Computed values

Q: What does PBEsol, from the elastic constants give for calcite-type aluminum orthoborate (R-3c, #167)?
A: The compressional wave speed in the polycrystal is 10.62 km/s, the polycrystalline transverse sound velocity is 6.29 km/s and the elastic Debye temperature is 1028 K.